Computed values

formula & symmetry & theory & work function [eV] \\
\hline
hexagonal Ti$_{5}$CuBi$_{3}$(10-10) & #193 & r2SCAN+rVV10 & 4.25 \\